First-principles data

| Crystal | System | Theory | Remark | Result |
|---|---|---|---|---|
| In solute at the Σ13 (320)/[001] symmetrical tilt grain boundary of fcc Cu | one solute atom per 0.69 nm² | DFT-r2SCAN | only its sign was checked against measurements | Rice-Wang strengthening energy per solute atom (positive = strengthening, negative = embrittling), solute in its most stable site on either fracture surface -0.38 eV; change in the Griffith work of interfacial separation due to the solute (most stable site on either fracture surface) -0.09 J/m^2 |
| H solute at the bcc Mo Σ5 (001) twist grain boundary | one solute atom per 0.99 nm² | RPBE | only its sign in r2SCAN was checked against measurements | Rice-Wang strengthening energy per solute atom (positive = strengthening, negative = embrittling), solute in its most stable site on either fracture surface -0.49 eV |